Calculated properties

molybdenum monoxide (MoO) (P4₁, #76); DFT (r2SCAN); ρ_calc: 7.82 g/cm^3; energy above the convex hull of competing phases: 108 meV/atom; cohesive energy of the solid: 5.71 eV/atom
half-Heusler FeTiTe; DFT (r2SCAN); ρ_calc: 7.70 g/cm^3; energy above the convex hull of competing phases: 150 meV/atom; cohesive energy of the solid: 4.28 eV/atom
CuNi₃V₄Te₈ (Pm, #6); r2SCAN+rVV10; ρ_calc: 6.79 g/cm^3; energy above the convex hull of competing phases: 45 meV/atom; cohesive energy of the solid: 4.04 eV/atom; Fermi-level density of states: 0.51 per eV per atom
GeAs₂Se₅ (P2, #3); r2SCAN+rVV10; total magnetic moment per atom: 0.0 μ_B/atom